1. YHfZr3AlN2 (space group P3m1): SevenNet-0 (machine-learned potential) lowest ω_opt(Γ) (< 0 if imaginary) 40.95 1/cm
2. FeMnNi (space group P3m1), [0001] axis strained uniaxially by -2.25%: optB88-vdW electronic density of states near the Fermi level (within about 0.2 eV) 1.345 states/eV per atom, mean Fermi velocity ⟨vF⟩ 2.707 10⁵ m/s, strain-induced change in total energy 7.539 meV atom⁻¹, axial stress under uniaxial loading (tensile positive) -10.32 GPa
3. Bi2SeTe2, free-standing 2D crystal, biaxial in-plane strain ε = +1.5%: GGA-PBEsol calculated minimum direct band gap 1.151 eV
4. hexagonal MoP: GGA-PBE elastic tensor component C13 151.4 GPa, elastic tensor component C33 479.8 GPa, elastic tensor component C44 168.2 GPa
5. VPtS2Se2 (space group P-3m1), +1.6% biaxial strain in the (0001) plane, other dimensions held: vdW-DF-cx magnetic moment per atom 0.20 μB/atom
6. Si4TaW (space group Cmmm): r²SCAN volume per atom 13.9 Å^3/atom
7. AlGaP2 (space group P3m1), +1.5% uniaxial deformation along [11-20], cell otherwise fixed: optB88-vdW (remark: doubtful) conduction-band effective mass 0.38 mₑ
8. K2AgF4 (space group I4/mmm): PET-MAD-S 1.6 (machine-learned potential) polycrystalline shear modulus in the Voigt-Reuss-Hill approximation 15.66 GPa, isotropic Young's modulus in the Voigt–Reuss–Hill (VRH) scheme 42.08 GPa, elastic tensor component C11 70.98 GPa, elastic tensor component C12 21.41 GPa, elastic tensor component C13 35.96 GPa, elastic tensor component C33 80.64 GPa
9. BaCaO6Sn2 (space group P4/mmm): rigid-ion Morse (force field) lowest ω_opt(Γ) (< 0 if imaginary) -64.19 1/cm
10. SnSi3O8 (space group Immm): GGA-PBE hole effective mass (harmonic mean over directions) 1.411 mₑ
11. CdZn (space group Fd-3m): r²SCAN lowest ω_opt(Γ) (< 0 if imaginary) 78.00 1/cm
12. CGaNi3 (space group Pm-3m): GGA-PBE volume per atom 10.8 Å^3/atom